Compound, Method, Remark, Result
Re(0001) on Ga-ended Ti2GaC(0001) (211 MAX structure), r2SCAN+rVV10, -, work of separation 4.03 J/m²; work of adhesion (at most twice the metal's surface energy) 4.03 J/m²; contact angle 75.0 degrees; spacing 2.18 Å
tetragonal AgGaTe2(101) grown on cubic PbS(111), r2SCAN+rVV10, -, work of separation 0.482 J/m²; shortest distance across 2.45 Å; interface dipole 1.07 eV
orthorhombic Pb2OClF(111) grown on trigonal La2O3(0001), r2SCAN+rVV10, -, work of separation 0.777 J/m²; shortest distance across 2.31 Å; interface dipole 0.961 eV
"P63/mmc Mg(0001) on R-3c Fe2O3(01-12), fit 3", r2SCAN+rVV10, this method failed a lab check: work of separation, work of separation 2.34 J/m²
tetragonal TiAl3(101) grown on orthorhombic SrSi6N8(010), r2SCAN+rVV10, this method failed a lab check: work of separation, work of separation 2.67 J/m²
"tetragonal HgCdTe2(100) [zincblende (110)] grown on cubic CdTe(110), lattice match 2", r2SCAN+rVV10, -, work of separation 0.746 J/m²; shortest distance across 2.82 Å; interface dipole -0.125 eV
tetragonal Ba3In2O6(001) grown on orthorhombic Ba2ZnAs2(010), r2SCAN+rVV10, -, work of separation 0.687 J/m²; shortest distance across 2.58 Å; interface dipole 0.0994 eV
P6/mmm YCu5(10-10) on I41/amd TiO2(101), r2SCAN+rVV10, this method failed a lab check: work of separation, work of separation 1.92 J/m²